First-principles data

Sn2SiGe (P63mc) by GFN1-xTB (tight binding) -> longitudinal sound velocity v_l (polycrystalline) 4.468 km/s, transverse acoustic velocity v_T in polycrystalline form 2.176 km/s, elastic Debye temperature θ_D 240.2 K
SrCaIrPtSn4 (Amm2) by PBEsol -> longitudinal sound velocity v_l (polycrystalline) 3.636 km/s, transverse acoustic velocity v_T in polycrystalline form 1.977 km/s, elastic Debye temperature θ_D 230.8 K